Calculated properties

orthorhombic Cd3SeS2 (#36), (110) facet, film thickness 18.8 Å by r2SCAN → CBM depth below vacuum 4.45 eV
trigonal Cd2MgO3 (#156), (11-20) facet, film thickness 6.9 Å by PBE → CBM depth below vacuum 4.52 eV